CuCoZrSi2 in I-4m2 by r²SCAN -> silicon 3p occupation number per atom 3.1, barycentre of the filled part of the Si 3p band referenced to the Fermi energy -4.33 eV
LiUO2(PO4)·4H2O in P4/n by r2SCAN+rVV10 -> uranium 6d occupation number per atom 1.7, U 6d-band center vs. VBM (occupied states) -3.09 eV, uranium 5f occupation number per atom 2.6, U 5f-band center vs. VBM (occupied states) -1.34 eV, hydrogen 1s occupation number per atom 0.4, H 1s-band center vs. VBM (occupied states) -6.25 eV
KSc(C2O4)2·2H2O in P6_222 by r2SCAN+rVV10 -> potassium 3p occupation number per atom 6.0, K 3p-band center vs. VBM (occupied states) -10.20 eV, scandium 3d occupation number per atom 1.1, Sc 3d-band center vs. VBM (occupied states) -3.26 eV, hydrogen 1s occupation number per atom 0.4, H 1s-band center vs. VBM (occupied states) -5.89 eV
IrRh2Ta in P4/mmm by r²SCAN -> tantalum 5d occupation number per atom 3.8, barycentre of the filled part of the Ta 5d band referenced to the Fermi energy -3.54 eV, rhodium 4d occupation number per atom 8.2, barycentre of the filled part of the Rh 4d band referenced to the Fermi energy -3.19 eV, iridium 5d occupation number per atom 7.9, barycentre of the filled part of the Ir 5d band referenced to the Fermi energy -3.41 eV